Calculations on a single F adatom on bare wurtzite ZnO(10-10) with r2SCAN+rVV10 (remark: may depend on the cell and k-mesh) yield a d_min(adatom–Zn) at the lowest-energy adsorption site of 1.99 Å, an adatom height at the lowest-energy site, relative to the outermost atom of the clean surface of 1.36 Å, an atoms-in-molecules (AIM) charge at the lowest-energy site of -0.76 e and a size of the adatom's Hirshfeld spin moment at its lowest-energy binding site of 0.00 μB.